Calculated properties

At the PBE level, the (110) antifluorite lithium selenide surface (17.0 Å thick) shows an ionization potential of 5.3 eV. According to r2SCAN+D3(BJ)-ATM, a slab model of the (0001) surface of gadolinia (with a thickness of about 12 Å) has an ionization potential of 6.1 eV.